Compound  Symmetry  Functional  Nearest neighbours (Ce–O) [Å]  Nearest neighbours (Ba–O) [Å]  Nearest neighbours (Cs–O) [Å]
Cs<sub>2</sub>BaCeO<sub>4</sub>  P2/m  r²SCAN  2.18  2.66  3.02